Computed values

[r²SCAN+rVV10] SnGe3(SeO3)8 (P21/c): energy of formation = -1.2 eV per atom
[r2SCAN meta-GGA] Lu3Hf2TiC4 (No. 164): energy of formation = -0.7 eV per atom
[r2SCAN meta-GGA] Hf3Cu2Ag (No. 129): energy of formation = -0.1 eV per atom
[r2SCAN meta-GGA] HfZrSi2O8 (No. 119): energy of formation = -3.4 eV per atom
[r2SCAN meta-GGA] CaSc8In22TcS48 (No. 146): energy of formation = -1.1 eV per atom
[r²SCAN+D4] TiSiTe (No. 130): energy of formation = -0.7 eV per atom
[r²SCAN+rVV10] KBaCuTeO6 (No. 44): energy of formation = -1.6 eV per atom
[r2SCAN meta-GGA] LiEr3Ir2 (No. 164): energy of formation = -0.8 eV per atom
[r2SCAN meta-GGA] ZrW4Al (P4/nmm): energy of formation = 0.0 eV per atom
[r2SCAN meta-GGA] In2Mo5O10 (P-1): energy of formation = -1.8 eV per atom
[r2SCAN meta-GGA] Ti4Os5Ge (No. 12): energy of formation = -0.7 eV per atom
[r²SCAN+U] VO2(M1): energy of formation = -2.5 eV per atom [measured: formation enthalpy = -1427.2 kJ/mol for V2O4 (alpha, 298 K)]
[r2SCAN meta-GGA] K4Cu3NiS5 (Pm): energy of formation = -0.8 eV per atom
[r²SCAN+U+rVV10] NaCuO2 (No. 12): energy of formation = -1.1 eV per atom
[r²SCAN+D4] W7Sb8Se14 (No. 143): energy of formation = -0.4 eV per atom
[r²SCAN+U] CrTaO4 (I41md): energy of formation = -2.9 eV per atom
[r²SCAN+rVV10] TlBi6FeGe4Te18 (No. 164): energy of formation = -0.1 eV per atom
[HSE06 hybrid DFT] Cu2Ta4O11 (No. 20): energy of formation = -2.5 eV per atom
[r2SCAN meta-GGA] Pd9Se8 (No. 225): energy of formation = -0.2 eV per atom
[r2SCAN meta-GGA] Zn3Al2P4 (No. 112): energy of formation = -0.4 eV per atom
[r²SCANh] Sr2PbAl2O3 (No. 155): energy of formation = -2.3 eV per atom
[r²SCAN+rVV10] CdBeS2 (Pca21): energy of formation = -1.0 eV per atom
[r²SCAN+rVV10] SrPdAs (No. 194): energy of formation = -1.1 eV per atom
[HSE06 hybrid DFT] K7NaSn8O12 (No. 146): energy of formation = -1.4 eV per atom